Task: estimate the GGA-PBEsol result for a (100) slab of ScPd₇Ge₂ (about 8 Å thick (on the ordered crystal's own axes), with Cu for the outermost Pd).
Answer: average nearest-neighbor distance 2.489 Å and separation of the outermost nuclei along the surface normal 6.773 Å

Task: estimate the GGA-PBEsol result for a neutral Hf vacancy (site 2 of 4) in Hf4Ti2CN5 [P1] (24-atom cell, from the pure elements).
Answer: defect formation energy 3.66 eV

Task: estimate the r²SCAN result for the (010) surface of AcCN2F [P21/m] (12.3 Å film).
Answer: ionization energy 4.70 eV

Q: What does r²SCAN give for a substitutional iridium impurity at the indium site (Ir(In)) in chalcopyrite copper indium diselenide [I4̄2d, No. 122] (1 in 8)?
A: The unit cell dimension a is 5.809 Å, the lattice parameter c is 11.41 Å, the average of the 4 shortest interatomic distances from the doping site is 2.419 Å and the per-atom volume change ΔV/V0 is -2.146 %.

Q: What does HSE give for Ru4NiAl3Ge2 [C2/m]?
A: The calculated bandgap energy is 0.00 eV.

Task: estimate the r2SCAN-L result for the (001) surface plane of tetragonal CaPd₄P₂ [P4₂/mnm, No. 136] (9.2 Å film).
Answer: vacuum work function 4.10 eV

Q: What does optPBE-vdW give for monoclinic ScIrO₄ [P2₁/c, No. 14]?
A: The density of electronic states g(E) within roughly 0.4 eV on either side of the Fermi level is 0.591 states/eV per atom.

Task: estimate the HSEsol result for a substitutional lead impurity at the gallium site (Pb(Ga)) (5-fold site) in orthorhombic Ca₂Zn₄Ga₃Al [C222, No. 21] (1 in 9).
Answer: density of electronic states g(E) within roughly 0.4 eV on either side of the Fermi level 0.275 states/eV per atom

Task: estimate the r2SCAN+D3(BJ) result for a neutral Y interstitial in Y6RuI10 [P-1] (34-atom cell, from the pure elements).
Answer: defect formation energy 0.45 eV

Q: What does HSE give for monoclinic ordered GaAs₀.₅Sb₀.₅ [Cm, No. 8]?
A: The calculated energy of the lowest unoccupied state relative to the highest occupied state is 0.153 eV.

Task: estimate the BEEF-vdW result for a substitutional lead impurity at the antimony site (Pb(Sb)) (site 4 of 4) in monoclinic Sb₄Te₃ [C2/m, No. 12] (1 in 24).
Answer: energy of substitution -0.51 eV

Task: estimate the HSE result for a neutral nickel vacancy (V(Ni)) in monoclinic NiAg₂CuO₄ [P2/m, No. 10] (32-atom cell).
Answer: density of electronic states g(E) within roughly 0.4 eV on either side of the Fermi level 0.018 states/eV per atom, total spin moment ms of the cell 8 Bohr magnetons and largest on-site spin moment 1.052 Bohr magnetons

Q: What does r²SCAN give for D022 Pd₃In?
A: The density of electronic states g(E) within roughly 0.4 eV on either side of the Fermi level is 0.506 states/eV per atom.

Task: estimate the HSE result for Au substituting for Pd (site 2 of 2) in Pd2Al [Pnma] (1 in 16) (remark: doubtful: it includes the strain energy of another functional's geometry).
Answer: energy of substitution 0.76 eV

Q: What does OFR2 give for a neutral aluminum vacancy (V(Al)) (site 3 of 3) in tetragonal Hf₂CoAl₈ [P4/mmm, No. 123] (33-atom cell)?
A: The density of electronic states g(E) within roughly 0.4 eV on either side of the Fermi level is 0.368 states/eV per atom.

Q: What does r2SCAN+SOC give for a substitutional sodium impurity at the zirconium site (Na(Zr)) (7-fold site) in hexagonal Zr₅InPb₃ [P6₃/mcm, No. 193] (1 in 20) (remark: doubtful: it includes the strain energy of another functional's geometry)?
A: The energy of substitution is 1.27 eV.